When a cadmium substitutional on indium in cubic indium oxide (charge +1, spin 1, on the In site with 6 O at a mean 2.19 Å, about C2 symmetry, nucleus: In with 6 O at 2.12 to 2.29 Å, 2.29 Å from the atom with the most spin, mean of 2 alike) is calculated with PBEsol on HSE06 geometries (remark: a lower, rearranged state exists; the isotropic part lacks core polarization), the ¹¹⁵In isotropic hyperfine constant is -32.9 MHz and the ¹¹⁵In anisotropic HF coupling A_aniso (A∥ = A_iso + 2A_aniso) is -0.59 MHz.